Crystal, Symmetry, Case, Method, Average volume per atom [A^3/atom]
orthorhombic Nb2GeN, Cmcm, -, r2SCAN meta-GGA, 13.7
tetragonal IrMg2, I4/mmm, -, revTPSS, 16.4
CaY3CuAu3Si4, Cmcm, -, r2SCAN meta-GGA, 20.4
monoclinic lithium metavanadate, C2/c, -, r2SCAN meta-GGA, 11.6
Sc5Te4Se4, R3m, -, r2SCAN+rVV10, 26.8
tetragonal HfSr2Si8O20, I422, -, PBE0, 13.1
orthorhombic CoGeTeO6, Cmm2, -, r2SCAN+U, 10.4
triclinic Mo7Ta16CrO48, P-1, -, r2SCAN+U, 11.9
tetragonal SnZn2S4, I-4, -, r2SCAN meta-GGA, 22.4
rhombohedral Sn8In3Ir9K3, R-3m, -, r2SCAN+rVV10, 23.7
In2GeS4, Imma, -, r2SCAN+rVV10, 22.9
tetragonal Pb2GeO6, P4_2/mnm, -, r2SCAN meta-GGA, 12.3
tetragonal ScAgTe2, I-42d, -, r2SCAN+rVV10, 33.5
tetragonal Pt2CoLi, P4/mmm, -, r2SCAN meta-GGA, 13.5
orthorhombic Ga2RuCoScY, Pmc2_1, -, r2SCAN meta-GGA, 17.6
cubic Sr3AsCl3, Pm-3m, -, r2SCAN+rVV10, 31.7
hexagonal Ir6MnW, P-6m2, -, r2SCAN meta-GGA, 14.2
cubic Ni48Ti16C, Fm-3m, ISPIN = 1, r2SCAN meta-GGA, 11.3
monoclinic Pd2Mg21Ca11Li2O36, Cm, -, PBE0, 10.7
orthorhombic BeCN2, Pnma, -, r2SCAN meta-GGA, 9.5
Ti2TcPd5, Pmmm, -, r2SCAN meta-GGA, 14.7
tetragonal Be10Cd9PbTe20, I-4, -, r2SCAN+rVV10, 28.2
Sn3GeSe4, Pmc21, -, r2SCAN+rVV10, 26.4
cubic Ca3Pd3B4O12, I-43d, -, r2SCAN+rVV10, 12.7